Calculated properties

CdF2 (P42/mnm), (110) surface, 10.8 Å film | WC (remark: doubtful: it includes the strain energy of another functional's geometry) | specific surface energy: 0.4 J m⁻²
Ta8W (I4/mmm) | PET-OMAD-S (machine-learned potential) | C44: 32.86 GPa | νH: 0.422 | polycrystalline longitudinal sound velocity: 3.598 km s⁻¹ | transverse acoustic velocity vT in polycrystalline form: 1.321 km s⁻¹ | Debye temperature from elastic constants: 172.3 K
Cr2B (I4/mcm) | r²SCAN | lattice constant a: 5.109 angstrom | unit-cell parameter c: 4.245 angstrom | crystal density: 6.884 g/cm^3 | average nearest-neighbor distance ⟨dNN⟩: 2.161 angstrom | minimum interatomic distance: 2.122 angstrom; vs measured: a = 5.18, c = 4.31 Å (Fe2B type), density 6.53 g/cm³ (tetragonal)
Pd2AuSi4 (R-3m, No. 166) | DFT-LDA | near-Fermi-level density of states (DOS, window half-width ≈ 0.4 eV): 0.318 states/eV per atom
Sr3Ni4Sb4 (I-42m, No. 121), lanthanum on the strontium site (LaSr), 1 of 9 replaced | DFT-LDA | near-Fermi-level density of states (DOS, window half-width ≈ 0.4 eV): 0.686 states/eV per atom
CsRbBr2F2 (Cmcm, No. 63) | SevenNet-l3i5 (machine-learned potential) | K0: 15 GPa
hcp Fe (P63/mmc, No. 194), substitutional gallium atom (GaFe), 1 of 36 replaced | GGA-PBEsol (remark: doubtful: it relaxed to a cell whose proportions differ from the given one's by over 8%) | substitution energy: 0.0 eV
HfZrAsP (P63mc, No. 186), niobium on the zirconium site (NbZr), 1 of 8 replaced | r²SCAN | near-Fermi-level density of states (DOS, window half-width ≈ 0.4 eV): 0.270 states/eV per atom